With PBE, we obtain for TaOTe (space group Cmmm) (lattice fixed to that of TaOSe) a mean density of states in a window of roughly ±0.2 eV centred on EF of 0.510 states/eV per atom.
With SevenNet-0 (machine-learned potential), we obtain for the lanthanum zinc titanium oxide La2ZnTiO6 (space group Fm-3m) (remark: without LO-TO splitting) a highest optical phonon frequency at Γ of 778 1/cm.
Calculations on intermetallic TiRu (space group Pm-3m) (at p = 3 GPa) with PBE yield a mean density of states in a window of roughly ±0.2 eV centred on EF of 0.260 states/eV per atom and an average electron speed at the Fermi level of 7.127 10⁵ m/s.
With PET-MAD-S 1.6 (machine-learned potential), we obtain for ordered Ta0.5Nb0.5Sb (space group Imm2) a frequency of the lowest Γ-point optical mode (negative values denote imaginary frequencies) of 101.8 1/cm.
Calculations on intermetallic MgPb (space group P4/mmm) ((001) in-plane biaxial strain of +3.6%, no out-of-plane cell relaxation) with LDA (remark: doubtful) yield an energy relative to the unstrained structure of 19.95 meV/atom.
Calculations on ordered Mg0.75Zn0.25Se (space group P-43m) with PBE (remark: without LO-TO splitting) yield a highest optical phonon frequency at Γ of 298 1/cm.
Calculations on the titanium niobium molybdenum carbide Ti2NbMoC4 (space group R3m) (+6.75% [0001]/[1-100] shear strain) with PBE yield an average nearest-neighbour interatomic distance of 2.148 Å, a minimum first-shell coordination distance d_min of Nb of 2.179 Å and a longest Nb bond length in the first coordination shell of 2.273 Å.
With PET-MAD-S 1.6 (machine-learned potential), we obtain for HfWTi2O8 (space group Pmm2) (+1.5% biaxial strain in the (001) plane, other dimensions held) (remark: doubtful: it relaxed to a cell whose proportions differ from the given one's by over 8%) an energy relative to the unstrained structure of 3.035 meV/atom and a mean in-plane stress σ∥ (positive = tensile) of 0.086 GPa.
With CHGNet 0.3.0 (machine-learned potential), we obtain for a 2D form of lead iodide PbI2 (both in-plane lattice constants changed by -1%) a frequency of the lowest Γ-point optical mode (negative values denote imaginary frequencies) of 23.56 1/cm.
Calculations on H2CdSnO4 (space group Pm) with MACE-MPA-0 (machine-learned potential) yield a cell volume per atom of 10.6 Å3/atom.
Calculations on MoWC2 (space group P3m1) with PBEsol yield a cell volume per atom of 12.3 Å3/atom.
With PBEsol, we obtain for the niobium titanium nickel silicide NbTi2Ni2Si3 (space group Pm) a cell volume per atom of 13.7 Å3/atom.
Calculations on SrSnCO (space group P3m1) with PBEsol yield an E_f of -0.78 eV per atom.
With PBEsol, we obtain for In2AlP3 (space group P3m1) a G_Hill of 35.81 GPa, a VRH-averaged elastic modulus E of 92.20 GPa, an elastic modulus C11 of 126.7 GPa, an elastic modulus C12 of 48.33 GPa and an elastic modulus C13 of 40.67 GPa.
With PBEsol, we obtain for TaVO5 (space group P21/m) (at 1.5 GPa) a calculated Eg^dir of 1.724 eV.
With PBEsol, we obtain for the tungsten titanium sulfide WTiS4 (space group Imma) (at p = 15 GPa) a mean density of states in a window of roughly ±0.4 eV centred on EF of 0.440 states/eV per atom.